Simulation summary

Crystal; Space group; Case; Method; Remark; Result
monoclinic HfO2; -; Cu at an interstitial site paired with a Si-for-Hf substitution, charge 0, spin 1/2, about C1 symmetry, nucleus: O with 1 Cu at 2.02 Å and 3 Hf at 2.13 to 2.22 Å, 2.02 Å from the atom with the most spin; r²SCAN on HSE06 geometries; in a test radical the isotropic part was over 25% off the all-electron value; "¹⁷O isotropic hyperfine coupling constant -39.8 MHz; ¹⁷O anisotropic HFCC A_aniso (A∥ = A_iso + 2A_aniso) -8.80 MHz"
monoclinic ZrO2; #14; Ru-for-Zr substitution, charge 0, spin 1, about C1 symmetry, nucleus: O with 1 Ru at 2.02 Å and 2 Zr at 2.12 to 2.18 Å, 2.02 Å from the atom with the most spin; PBEsol on HSE06 geometries; -; "¹⁷O isotropic hyperfine coupling constant -0.79 MHz; ¹⁷O anisotropic HFCC A_aniso (A∥ = A_iso + 2A_aniso) -6.04 MHz; ¹⁷O nuclear quadrupole coupling e²Qq/h -4.45 MHz; Voronoi spin population of the atom 0.077 electrons"